Calculations on H2O adsorbed on Ru(0001) precovered with 6.9 Cl per nm² (1.02 nm² cell) with rev-vdW-DF2 yield a total net Bader charge summed over the adsorbate atoms of 0.05 e, a Δφ on adsorption of -0.03 eV and a largest harmonic frequency of the adsorbed species of 3164 cm⁻¹.
Calculations on CH3C(CH2)CH3 adsorbed on Mo(110) precovered with 23.2 B per nm² (1.12 nm² cell) with rev-vdW-DF2 yield a total net Bader charge summed over the adsorbate atoms of -0.75 e, a Δφ on adsorption of -0.53 eV and a largest harmonic frequency of the adsorbed species of 3009 cm⁻¹.